r2SCAN+D3(BJ) run on orthorhombic C4H12Si (Pnma) finished: mean electron mass = 0.58 m_e
MS2 run on tetragonal Cs2KHfOF5 (I4mm) finished: mean electron mass = 0.49 m_e
r2SCAN+D3(BJ)-ATM run on triclinic C6H11NO2 (P-1), +1.5% uniaxial strain along [010] (remark: doubtful: a label or description may not fit the structure that was computed) finished: mean electron mass = 2.38 m_e
HSE06 run on trigonal Cd3PbSeTe3 (P3m1) finished: mean electron mass = 0.29 m_e
rSCAN run on tetragonal Ba2AgLiTe2F2 (P-4m2) finished: mean electron mass = 0.32 m_e
r2SCAN+rVV10 run on rhombohedral SnPb4Se4Te (R3m) finished: mean electron mass = 0.14 m_e
PBEsol run on rhombohedral Mg4SnSe5 (R-3m) finished: mean electron mass = 0.27 m_e
PBEsol run on triclinic BaSbH (P1), +3% biaxial strain in the (010) plane, other dimensions held (remark: doubtful) finished: mean electron mass = 0.22 m_e
BLYP+D3(BJ) run on rhombohedral Cu3AgAl4O8 (R-3m) finished: mean electron mass = 0.60 m_e
r2SCAN+D4 run on monoclinic C5H8O3 (C2/c) finished: mean electron mass = 3.25 m_e
LDA run on monoclinic ordered ZnS0.5Se0.25Te0.25 (Pm), -0.8% biaxial strain in the (001) plane finished: mean electron mass = 0.13 m_e
mBJ run on reidite (zirconium silicate) (remark: doubtful) finished: mean electron mass = 5.57 m_e